Simulation summary

Task: estimate the r2SCAN on HSE06 geometries result for Cu replacing Ga (Cu_{Ga}) in wurtzite gallium mononitride (P6_3mc, #186) (charge +1, spin 3/2, about C3v symmetry, nucleus: Ga with 4 N at 1.93 to 1.98 Å, 3.2 Å from the atom with the most spin, mean of 3 alike).
Answer: ⁶⁹Ga quadrupole coupling constant 11.1 MHz and ∫(ρ↑ − ρ↓) dV over the atom's Voronoi cell 0.001 electrons